According to r2SCAN ΔSCF on r2SCAN+rVV10 geometries, a Hf atom (in C6H18HfN3; bonded to 3 N, and to 2 Si of the surface) of reacted HfCp(NMe2)3 (split into C6H18HfN3 (on Si and Ti) and C5H5 (on Ti)) on bare C54-phase TiSi2(001) (coverage = 0.64/nm2) (remark: not checked against measurements; the thin slab distorts; the surface is metastable, as it has a lower form; other products may be lower; less sure for a transition metal in a compound) has a core-level Hf 4f7/2 binding-energy shift (relative to Hf bonded to 3 N and 5 C in gaseous HfCp(NMe2)3, after adding the adsorbate-free surface's work function) of -1.83 eV, an initial-state part of the Hf 4f7/2 shift (relative to Hf bonded to 3 N and 5 C in gaseous HfCp(NMe2)3, after adding the adsorbate-free surface's work function) of 0.99 eV and a final-state (screening) part of the Hf 4f7/2 shift (relative to Hf bonded to 3 N and 5 C in gaseous HfCp(NMe2)3, after adding the adsorbate-free surface's work function) of -2.82 eV.
According to PBEsol ΔSCF on r2SCAN+rVV10 geometries, a surface Cl atom (bonded to Ga of the adsorbate; 0.7 Å above the adsorbate-free surface's top heavy atom) beside reacted GaMe3 (split into C2H6ClGa (with Cl from the slab, with no bond to the surface) and CH3 (on Si)) on (101) face of alpha-cristobalite (SiO2) bearing 4.9 chlorine atoms per square nanometer (coverage = 0.61/nm2) (remark: its lab check passed, but had no case like this; other products may be lower) has a Cl 2p3/2 core-level binding energy (CLBE, from the surface's pre-adsorption vacuum level, aligned to one measured peak) of 204.12 eV.
At the r2SCAN+rVV10 level, Pt(111) with 0.25 ML of adsorbed Cl (remark: the slab's magnetism may be an artefact; the clean slab's structure differs between functionals; the added element's arrangement is assumed) shows an electron work function of 5.41 eV.
At the rev-vdW-DF2//r2SCAN+rVV10 level, the etch step *TaO + *F → TaOF(g) (the Ta is an adatom, and takes F from the terrace) on Ta(110) with a terrace F density of 0.8 per nm² (surface unit cell of 1.23 nm²) (remark: not checked against measurements; a higher saddle may lie on the way) shows a reverse activation energy from the adsorbed products of 0.72 eV and a largest cumulative energy rise from any state to a later one on the reaction and desorption pathway of 5.43 eV.
At the DD-PBE0 on HSE06 geometries level, the vacancy-Si pair (V_O–Si_Ge) in argutite (GeO2) (charge +1, spin 1/2, about C2v symmetry, nucleus: O with 3 Ge at 1.88 to 1.90 Å, 1.9 Å from the atom with the most spin, mean of 4 alike) (remark: this charge is never the stable one) shows an a_iso(¹⁷O) of -47.9 MHz, an anisotropic ¹⁷O hyperfine coupling constant b (A∥ = a + 2b) of -5.26 MHz, an e²qQ/h for ¹⁷O of 8.01 MHz and an integrated spin magnetization in the atom's Voronoi volume of 0.040 electrons.
According to PBEsol on r2SCAN+rVV10 geometries, a freestanding (-111)-oriented monoclinic ZrO2 (P21/c) thin film with a thickness of 6 cation layers (with 2 H2O taken up on each face, doped with 1 Al for Zr and 1 interstitial H per 44 Å² cell, dopants in the outermost cation layer) (remark: not checked against measurements) has an E_sol (from α-Al2O3 and H2O, releasing m-ZrO2) of 0.096 eV per Al.
At the r2SCAN on r2SCAN+rVV10 geometries level, a surface Zr atom (bonded to 6 O, and to Cl of the adsorbate; 1.6 Å below the adsorbate-free surface's top heavy atom) beside the adsorbed product of the step O-H* + O-HfCl3* → (O)2HfCl2* + HCl (earlier: HfCl4 binds at O-H and loses Cl as HCl) on (-111)-oriented monoclinic ZrO2 after surface hydroxylation (4.5 × 10¹⁴ OH/cm² in bridging sites) (coverage = 0.75/nm2) (remark: the product may have lower forms) shows a Bader atomic charge q(Zr) in the electronic ground state of 2.64 e and a final-state partial charge on Zr from Bader analysis, including the charge of the core hole of 2.69 e.
At the PBEsol on HSE06 geometries level, an O vacancy (charge -2; 2.5 Å into the monoclinic HfO2 from the interface; nearest its centre are Hf at 1.8 Å, Hf at 2.0 Å and Hf at 2.2 Å) in a stack of monoclinic HfO2(001) on amorphous SiO2 (remark: atoms' shifts narrowly missed their lab check; one small model of the interface) shows an initial-state shift in the 4f binding energy of one hafnium atom caused by the defect centered 1.8 Å away of -1.37 eV, an initial-state shift in the 4f binding energy of one hafnium atom caused by the defect centered 2.0 Å away of -1.28 eV, an initial-state shift in the 4f binding energy of one hafnium atom caused by the defect centered 2.2 Å away of -1.03 eV, an initial-state shift in the 4f binding energy of one hafnium atom caused by the defect centered 2.3 Å away of -0.59 eV, an initial-state shift in the 1s binding energy of one oxygen atom caused by the defect centered 2.5 Å away of -0.43 eV and an initial-state ΔBE(O 1s) due to the defect (avg. of 2 atoms, lower ΔBE of 2 site types 2.6 Å from defect center) of -0.43 eV.